Calculated properties

- Cu3TaTe2Se2 (Cmm2): r²SCAN+rVV10 average volume per atom 23.9 Å³ per atom
- CsSn4O8 (I4/m): r2SCAN ΔEf -1.78 eV/atom
- BaSbF5 (No. 57): r2SCAN ΔEf -3.27 eV/atom
- AlGaNiO4 (No. 74): r2SCAN theoretical density 5.41 g/cm³, energy relative to competing phases -11 meV/atom, atomisation energy per atom 5.50 eV/atom
- MgPrGe(112) (No. 129): r2SCAN E_surf 0.95 J/m²
- Zr2HfYN4 (No. 160), neutral vacancy on the nitrogen sublattice, nitrogen-rich environment: r2SCAN defect formation enthalpy ΔHf 3.57 eV
- Ruddlesden–Popper TiLaKO4, neutral vacancy on the oxygen sublattice: r2SCAN total magnetic moment change ΔM upon vacancy formation 1.55 Bohr magnetons
- AlBiS3 (No. 40): HSE06+D3 theoretical band-gap energy 2.60 eV
- SrAs2O6 (No. 162): r²SCAN+rVV10 total magnetic moment per atom 0.00 μB/atom
- Bi2O2S (bismuth oxysulphide) (No. 58): HSE06 theoretical smallest valence-to-conduction band separation at the same k-point 2.10 eV, theoretical density 8.95 g/cm³, energy relative to competing phases 0 meV/atom
- tetragonal barium tungsten oxide: a fit to the RPA's screening (on r²SCAN's bands) inverse range of the dielectric screening 1.36 Å⁻¹
- FeB2 (iron diboride) (No. 62): r²SCANh ΔEf 0.02 eV/atom